DFT results

Crystal & Space group & System & Theory & Remark & Result \\
\hline
polar orthorhombic ZrO2 (space group Pca2_1) with 3.12% of the cations replaced by Sc and 1.56% of the anions replaced by Cl & - & zero stress, one Zr31ScO63Cl special quasirandom structure (SQS) & PBEsol & not checked against measurements & lattice constant a 5.269 Å; lattice constant b 5.062 Å; cell parameter c 5.080 Å \\
amorphous SiO2 with 4.1 OH groups/nm² & - & C atom (in a molecule with no bond to the surface; bonded to 3 H and O; one of 3 alike) of intact adsorbed SiPh(OMe)3, adsorbed at a surface density of 0.69 × 10¹⁴ per cm² & r2SCAN ΔSCF on r2SCAN+rVV10 geometries & its lab check passed, but had no case like this; one small patch, and a learned potential made the glass; the surface is metastable, as it has a lower form & carbon 1s ionisation energy referred to the adsorbate-free surface's vacuum level after calibration against a single measured line 292.20 eV \\
amorphous In-Ga-Zn oxide (In:Ga:Zn = 5:1:3) & - & O atom (bonded to 3 In and 1 Zn at 2.01 to 2.32 Å), defect-free, quenched sample 2 & r2SCAN & such values missed their lab check; a learned potential made the glass & C_Q(¹⁷O) -1.29 MHz; ηQ 0.72 \\
amorphous In-Zn oxide (In:Zn = 1:2) & - & O vacancy (charge +1; the missing O was bonded to 3 Zn; nearest metals Zn at 1.7 Å, Zn at 1.8 Å, Zn at 2.1 Å, Zn at 2.9 Å and Zn at 3.2 Å) & HSE06 on r2SCAN geometries & not checked against measurements; a learned potential made the glass; it may ionize in a larger cell; this form is never the stable one in HSE06 & overall ESR hyperfine broadening from In, Ga and H nuclei (standard deviation σ) 14.1 mT; rms width of the whole ESR spectrum from In, Ga and H hyperfine coupling with the dominant nucleus omitted 10.5 mT; normalized participation ratio of the spin density (~160-atom cell) 0.052 \\
the reaction W(CH3)5* → W(CH3)4* + CH3* on W(110) & - & - & harmonic transition-state theory on rev-vdW-DF2 & this method missed its lab check on barriers; no saddle, as the path falls straight to the products & log10 of the forward rate constant in s⁻¹ at 200 °C 12.4; log10 of the forward rate constant in s⁻¹ at 300 °C 12.5; log10 of the forward rate constant in s⁻¹ at 400 °C 12.6; base-10 logarithm of the per-site reverse rate constant in s⁻¹ at 300 °C and unit coverages 5.3 \\
gas-phase dissociative ionization e⁻ + AlCl2(NMe2) → AlCl(NMe2) + Cl⁺ + 2 e⁻ & - & - & B2GP-PLYP-D3(BJ)//ωB97X-D3(BJ) & not checked against measurements & thermodynamic threshold energy at 0 K 17.93 eV \\
(0001) surface of β-Si3N4 with 6.0 OH and 6.0 NH groups per square nanometre & - & reaction N-H* + butanal → N-(butanal·H)*, slab cell with a surface area of 1.50 nm² & r2SCAN+rVV10 & not checked against measurements; the slab has a lower form & adsorbed-product state energy with respect to the isolated reactants (with annealing of the surface) 0.79 eV \\
Hf-substituted rutile TiO2 (1 Hf_Ti per 8-f.u. cell) & - & fully strained epitaxial (101) film on MoO2, P1 phase, ideal rutile axes & PBEsol on r2SCAN+rVV10 geometries & not checked against measurements; for one orientation of the dopants & mean Z*aa(Ti) 5.30 e; site-averaged b-axis Born effective charge of titanium 5.57 e; mean Born effective charge Z*cc of Ti 7.27 e; mean Z*aa(Hf) 5.35 e; site-averaged b-axis Born effective charge of hafnium 5.99 e; mean Born effective charge Z*cc of Hf 7.12 e \\
amorphous In-Zn oxide (In:Zn = 1:3) & - & O atom (bonded to 1 In and 3 Zn; 3.49 Å from the defect) at an O vacancy (charge +2; the missing O was bonded to 2 In and 2 Zn; nearest metals Zn at 1.8 Å, Zn at 2.4 Å, In at 2.6 Å, Zn at 2.6 Å and In at 2.7 Å) & LAK on r2SCAN geometries & such values missed their lab check; a learned potential made the glass & C_Q(¹⁷O) -2.17 MHz \\
gas-phase dissociative ionization e⁻ + SbMe3 → SbMe2 + CH3⁺ + 2 e⁻ & - & - & B2GP-PLYP-D3(BJ)//ωB97X-D3(BJ) & not checked against measurements & thermodynamic threshold energy at 0 K 12.21 eV \\
ZrO2 & No. 137 & B_O & HSE06 & - & dNN(B–O) at q = +5 1.45 Å; B dopant offset from the lattice site at q = +5 2.20 Å; dNN(B–Zr) at q = -3 2.11 Å; B dopant offset from the lattice site at q = -3 0.19 Å \\
clean p(2×2) Si(100) with tilted (buckled) surface dimers and adsorbed MoO2Cl2 & - & molecular adsorption, coverage 0.85 nm⁻² & r2SCAN+rVV10 & this method missed its lab check; at best metastable, as a reacted form is lower in r2SCAN+rVV10 & adsorption energy E_ads (negative = exothermic) -3.08 eV \\
AlN & - & P_Al, q = -2, P displaced from the lattice site, without electron-phonon scattering, isotropic average & r2SCAN + T-matrix and Boltzmann transport & this method missed its lab check on dopants that give free carriers; the defect's scattering is probably a little low & phonon thermal conductivity at 300 K and a defect density of 1 × 10¹⁷ cm⁻³ 342 W/m-K; κph (T = 300 K, n_def = 1 × 10¹⁸ cm⁻³) 325 W/m-K; lattice thermal conductivity κl (300 K, 1e19 defects/cm³) 241 W/m-K; κL at 300 K with 1 × 10²⁰ defects/cm³ 97.0 W/m-K \\
gaseous RhBr(CO)3⁻ & - & doublet, anion of: bromotricarbonylrhodium & ωB97X-D3(BJ) & - & rhodium–bromine distance 2.590 Å; minimum center–ligand bond length r(Rh–C) 1.868 Å; maximum centre-to-ligand Rh–C distance 1.924 Å; minimum Br-Rh-C angle 94 degrees; maximum bond angle θ(Br-Rh-C) 149 degrees; min ∠C-Rh-C 96 degrees \\
hydroxylated α-Al2O3(0001) termination with 15.3 μ-OH/nm² & - & Br atom (bonded to Ti; accepting an H bond from O; one of 4 alike) of intact adsorbed TiBr4, adsorbed at a surface density of 0.73 × 10¹⁴ per cm² & HSE06 ΔSCF on r2SCAN+rVV10 geometries & not checked against measurements & Br 3d5/2 core-level shift with respect to Ti-bound Br in gaseous TiBr4 -3.72 eV \\
[Fe(NH2OH)2(H2O)4]³⁺ complex in water & - & octahedral, sextet, ligand bound by 2 O on N, protonated at amine N ×2; ligand, in any protonation state: hydroxylamine & ωB97M-V/SMD//B3LYP-D4 with no outer waters & - & lowest Wiberg bond order from Fe to the ligand's O on N 0.44; highest Wiberg bond order from Fe to the ligand's O on N 0.48; smallest Fe–O(water) Wiberg bond index (WBI) 0.18; largest Wiberg index between iron and any aqua ligand 0.22 \\